DFT results

| formula | case | theory | remark | result |
|---|---|---|---|---|
| Mo((CH3)3CN)2(N(CH3)2)(NH2) adsorbed on Mo/N-terminated β-Mo2N(001) | - | RPBE//rev-vdW-DF2 | the same calculation in rev-vdW-DF2 missed its lab check | formation energy (against Mo(s), CH4(g), NH3(g) and H2(g)) 8.46 eV |
| Co(CH₂CCH₂)(CO)₂ on Co(0001) | - | rev-vdW-DF2 | this method missed its lab check; some starts fell apart, so it may be short-lived | formation energy (against Co(s), CH4(g), H2O(g) and H2(g)) 5.54 eV |
| SiHOH adsorbed on Mo(110) | - | optB88-vdW//rev-vdW-DF2 | the same calculation in rev-vdW-DF2 missed its lab check | formation energy (against H2O(g), SiH4(g) and H2(g)) -2.51 eV |
| Cl on O's site in amorphous In-Ga-Zn oxide (In:Ga:Zn = 2:1:2) | at an O site originally bonded to Zn at 1.98 Å, In at 2.08 Å, In at 2.09 Å, Fermi level at the conduction band minimum, against ½Cl2 and ½O2 | HSE06 (relaxed in HSE06) | a learned potential made the glass; not checked against measurements; one site in one model; the ion has left its site, so it's more like an interstitial near a neutral vacancy | formation energy (charge -1) 2.10 eV |
| atomic C adsorbed on Ru(10-15) | - | RPBE//rev-vdW-DF2 | the same calculation in rev-vdW-DF2 missed its lab check | formation energy (against CH4(g) and H2(g)) 1.41 eV |
| CH₃CH₂CH₂C adsorbed on Al-terminated theta-CuAl₂(001) | - | optB88-vdW//rev-vdW-DF2 | the same calculation in rev-vdW-DF2 missed its lab check | formation energy (against CH4(g) and H2(g)) 2.46 eV |
| N_O in a-InGaZnO₄ (cooling rate 270 K/ps) | at an O site originally bonded to Ga at 1.83 Å, Zn at 2.02 Å, In at 2.14 Å, In at 2.21 Å, Fermi level at the conduction band minimum, against ½N2 and ½O2 | HSE06 | a learned potential made the glass; not checked against measurements, and a related check on crystals missed; one site in one model | formation energy (charge +1) 6.28 eV; formation energy (charge -1) 3.83 eV |
| chlorine interstitial defect in a-In-Zn-O, In/Zn = 5/1 | at a site where it rests at charge -1 as a chloride ion, with Cl bonded to In at 2.55 Å, In at 2.89 Å, Fermi level at the conduction band minimum, against ½Cl2 | HISS | a learned potential made the glass; not checked against measurements; one site in one model | formation energy (charge -1) -1.55 eV |
| oxygen interstitial defect in a-In-Ga-O, In/Ga = 1/1 | at a site where it rests at charge 0 as a peroxide ion, with O bonded to Ga at 2.00 Å, In at 2.16 Å, and O bonded to In at 2.22 Å, In at 2.34 Å, In at 2.53 Å, Fermi level at the conduction band minimum, against ½O2 | HSE06 | a learned potential made the glass; not checked against measurements, and a related check on crystals missed; a single hole may be bound too weakly; one site in one model | formation energy (charge -1) 0.60 eV |
| COOH on a ScSi(010) surface terminated by both Sc and Si atoms (indexed with c < a < b) | - | rev-vdW-DF2 | this method missed its lab check; the program warned about an electronic state | formation energy (against H2O(g), CH4(g) and H2(g)) 0.62 eV |
| CCC/NiSi(111) with mixed Ni/Si termination | - | rev-vdW-DF2 | this method missed its lab check | formation energy (against CH4(g) and H2(g)) 5.31 eV |
| CH₃CH adsorbed on (101̄1)-oriented ε-TaN terminated by nitrogen atoms | - | RPBE//rev-vdW-DF2 | the same calculation in rev-vdW-DF2 missed its lab check | formation energy (against CH4(g) and H2(g)) 1.33 eV |